Crystal & Case & Theory & Remark & Trap energy above the monoclinic HfO$_{2}$ valence band, +2/0 transition [eV] & Trap energy above the monoclinic HfO$_{2}$ valence band, 0/-1 transition [eV] & Trap energy above the monoclinic HfO$_{2}$ valence band, -1/-2 transition [eV] \\
\hline
O vacancy near the interface of m-HfO$_{2}$(001) on a-SiO$_{2}$ & site 2.5 Å inside monoclinic HfO$_{2}$, counted from interface 1, coordinated to 4 Hf & HISS & one site in one model; the same calculation in HSE06 missed its lab check & 4.13 & 5.83 & 6.29 \\